DFT results

A Pt atom occupying a Ga lattice site (Pt_Ga) in monoclinic indium gallium zinc oxide (InGaZnO4) [#10] (row-ordered Ga/Zn, charge state +1) was studied in r2SCAN, where its O Bader charge averaged over 4 atoms of the type with the lower signed value among 2 types 2.0 Å from the defect center equals -1.12 e, its O QTAIM charge (single atom, 2.0 Å from the defect centre, higher-valued of 2 site types there) equals -1.00 e, its average Bader charge of 4 Zn atoms 3.2 Å from the defect center equals 1.33 e, its Bader charge of one Ga atom 3.2 Å from the defect center equals 1.91 e, its Bader charge of one Ga atom 3.4 Å from the defect center equals 1.93 e and its average Bader charge of 2 Zn atoms 3.5 Å from the defect center equals 1.35 e.
Within transition-state theory on optB88-vdW//r²SCAN+rVV10, the reaction [C4H9O3P]H* + Mo(NtBu)2(NMe2)2 → [C4H9O3P]Mo(NtBu)2(NMe2)* + HNMe2 (Mo(NtBu)2(NMe2)2 = bis(tert-butylimido)bis(dimethylamido)molybdenum) at a full inhibitor layer of butylphosphonic acid (bound by BuPO3H2 + OH* → PC4H10O3* + H2O; 3.4 per nm²), less one molecule per cell, on a-SiO2 (4.1 OH/nm²) (10 Pa gas pressure, 1.45 nm² cell) (remark: not checked against measurements; a chelated product may be lower; one patch of a glass that a learned potential made; the slab has a lower form; with estimated vibrations) is found to have an Arrhenius activation energy for product desorption into the gas phase at 250 °C of 1.33 eV and a log10 k in s⁻¹ for the product desorption step at 250 °C of 6.7.